formula & case & theory & remark & result \\
\hline
a-TiO2(101) (a = anatase), initially bare, with 5.2 O per nm² each replaced by 2 Cl & A = 1.16 nm² per surface cell & r²SCAN+rVV10 & from a provisional projection & ⟨ICOHP⟩ of intact Ti–O back bonds, before modification, surface Ti sites taking up 1 added Cl -3.76 eV; final-state average ICOHP of the unbroken back bonds to O of surface Ti atoms having 1 added Cl neighbours -4.41 eV \\
the gas-phase dissociative ionization e⁻ + RhF3 → RhF2 + F⁺ + 2 e⁻ & - & CCSD(T)//ωB97X-D3(BJ) & not checked against measurements & thermochemical threshold at 0 K 19.84 eV \\